Calculations on Y<sub>5</sub>HfP<sub>6</sub> in C2/m with r²SCAN yield a N(E<sub>F</sub>) with SOC of 0.16 per eV per atom and an E<sub>coh</sub> (SOC) of 5.69 eV atom⁻¹. Calculations on Hf<sub>2</sub>BCl<sub>2</sub> in R-3m with r2SCAN+rVV10 yield a N(E<sub>F</sub>) with SOC of 0.20 per eV per atom and an E<sub>coh</sub> (SOC) of 5.92 eV atom⁻¹.